Simulation summary

- ZrSi2-type hafnium digermanide(010) surface: DFT (r2SCAN) γ_surf 1.3 J/m²
- Mn4Co3 (R-3, rhombohedral): DFT (r2SCAN) density ρ 7.91 g cm⁻³, decomposition energy (negative if stable) 49 meV per atom, cohesion energy 4.03 eV atom⁻¹, N(EF) 0.56 per eV per atom
- Hf2MoTl (P4/mmm, tetragonal): DFT (r2SCAN) density ρ 13.51 g cm⁻³, decomposition energy (negative if stable) -55 meV per atom, N(EF) 0.52 per eV per atom
- Ba8HfTi7O24(100) surface (I4mm, tetragonal), atoms: as cut: r2SCAN+rVV10 (remark: from the mean of two faces 2.6 eV apart) ionization energy (IE) calculated with a semilocal XC functional 4.54 eV, electron affinity (semilocal DFT) 2.28 eV
- MnGaAl (P4/nmm): DFT (r2SCAN) largest site-resolved magnetic moment 2.58 μB, μ0M 0.00 T, unsigned degree of spin polarisation at EF 0.00 %, energy by which FM order is favored over the best competing order -25 meV per magnetic atom
- ZnPo (zinc polonide) (F-43m, cubic): r2SCAN+rVV10 enthalpy of formation -0.3 eV atom⁻¹
- LaZn11 (I41/amd, tetragonal), temperature: 1200: PET-MAD thermal expansion anisotropy (α_max − α_min along the cell axes) from 300 K to 1200 K in MD with a universal potential 3.8 ppm/K
- AgInSeS (Cc, monoclinic), Vac_{Ag}⁰, Ag-rich limit: r2SCAN+rVV10 E_form 0.8 eV
- W5Si3 (pentatungsten trisilicide) (I4/mcm, tetragonal): DFT-LDA shear modulus 134 GPa, Young's modulus 349 GPa
- Ga3SiCN3 (Pmn21), against: CdTe: G0W0@r2SCAN calculated fundamental band gap from G₀W₀ 3.76 eV
- Pd7Au (Fm-3m, cubic): DFT (r2SCAN) bulk modulus B0 179 GPa
- CaPbI4 (C2/m, monoclinic): HSE06+D3 enthalpy of formation -1.2 eV atom⁻¹
- AgSe2(511) surface (Pa-3, cubic): r2SCAN+rVV10 (remark: perhaps lowered by a distortion) γ_surf 0.6 J/m²
- Y2Ni2In(201) surface (P4/mbm, tetragonal), NSP calculation: DFT (r2SCAN) workfunction 3.5 eV
- CsCd(NO2)3 (cesium cadmium nitrite) (R3, rhombohedral): hybrid DFT (HSE06) calculated band-gap energy 4.2 eV
- EuMg2As2(0001) surface (P-3m1, trigonal): DFT (r2SCAN) γ_surf 0.7 J/m²
- Ni4Ru3 (I4/mmm, tetragonal): DFT (r2SCAN) mean E_vac for a set of vacancies 1.72 eV
- LaMgCu2 (P63/mmc): DFT (r2SCAN) magnetization M 0.0 μ_B/atom
- Zr2CuGe2(001) surface (C2/m, monoclinic), slab: large: RPBE O adsorption energy (RPBE) -1.22 eV, RPBE-calculated adsorption energy E_ads for H2O -0.52 eV, RPBE adsorption energy difference ΔE_O − ΔE_H2O -0.69 eV
- Hg3BeTe4(001) surface (I-42m, tetragonal), against: water: band alignment (HSE06, as a correction to r2SCAN+rVV10) (remark: about 0.5 eV less on a face of like energy) height of the HSE06 conduction band edge above the water reduction level at pH 7 0.03 eV
- LuY35Mo6O72 (P1, triclinic): hybrid DFT (HSE06) calculated band-gap energy 3.6 eV
- Ca2AgTaO6 (P21/m), Pd on Ag's site: r2SCAN, against HSE06's band edges donor ionisation energy (EC − ED) 0.31 eV, acceptor transition level relative to the valence band maximum 1.63 eV, ionisation energy of the defect's deepest level with respect to the closer band edge 0.81 eV
- Fe3B2 (P4/mbm, tetragonal), double counting: fixed, kelvin: 600: r2SCAN+DMFT at 600 K with a fixed double counting percentage of magnetic-ion-derived states at the poorer edge of the DMFT gap Eg, reported as 0 if Eg is zero or set by a wide band 0.00 %
- CaTiF5 (C2/c): DFT (r2SCAN) (remark: the magnetic order is undecided) largest site-resolved magnetic moment 0.69 μB, μ0M 0.11 T, energy by which FM order is favored over the best competing order 0.0 meV per magnetic atom
- V2InC (P63/mmc, hexagonal): DFT (r2SCAN) shear modulus 113 GPa, Young's modulus 276 GPa
- CrNi15Si24 (P3m1, trigonal): DFT (r2SCAN) magnetization M 0.0 μ_B/atom
- GaSiO3(10-11) surface (P-31m, trigonal): r2SCAN+rVV10 (remark: about 0.7 eV less on a face of like energy) electron affinity (semilocal DFT) 2.50 eV, ionization energy (IE) calculated with a semilocal XC functional 7.13 eV
- Ta5Au (Cmmm, orthorhombic), dilute limit of Cu doping: DFT (r2SCAN) solution energy of Cu 0.16 eV, Cu dissolution enthalpy under solute-saturated conditions 0.16 eV, change in crystal volume on incorporating a single copper impurity -5.4 Å3, excess of the dissolution enthalpy at saturation over its element-referenced value 0.00 eV
- Cd24Zn7CoO32 (Cm, monoclinic): DFT (r2SCAN) shear modulus 20 GPa, Young's modulus 58 GPa
- Hf2PSe2 (R-3m), (0001) surface: r2SCAN+rVV10 γ_surf 0.2 J/m²
- RbBrF4 (I4/mcm): r2SCAN+U average volume per atom 20 Å3/atom
- TaRu7 (P-6m2, hexagonal), O_{i}: DFT (r2SCAN) interstitial oxygen binding energy 0.30 eV, effective volume of one added oxygen atom 10.8 Å3, total magnetic moment of the cell with one extra O atom relative to the pristine cell 0.00 μB